Computed values

Task: estimate the DFT (r2SCAN) result for rhombohedral CaTiTa3V2Co2Ru4Sb7 (R3m).
Answer: formation energy per atom -0.46 eV per atom

Q: What does DFT (r2SCAN) give for orthorhombic NdCrSe3 (Pnma)?
A: The formation energy per atom is -1.53 eV per atom.

Q: What does r2SCAN+U give for rhombohedral Fe2CrVO6 (R3)?
A: The formation energy per atom is -2.07 eV per atom.

Q: What does DFT (r2SCAN) give for SrZrSb (P4/nmm)?
A: The formation energy per atom is -0.87 eV per atom.

Task: estimate the hybrid DFT (HSE06) result for tetragonal Tl4GeSe4 (P-42_1c).
Answer: formation energy per atom -0.43 eV per atom

Task: estimate the r2SCAN+rVV10 result for orthorhombic Tl2TiO3 (Pnma).
Answer: formation energy per atom -2.09 eV per atom

Task: estimate the r2SCAN+rVV10 result for tetragonal CaNi2Si2 (I4/mmm).
Answer: formation energy per atom -0.66 eV per atom

Q: What does DFT (r2SCAN) give for CaY3O2N2 (C2/m)?
A: The formation energy per atom is -2.58 eV per atom.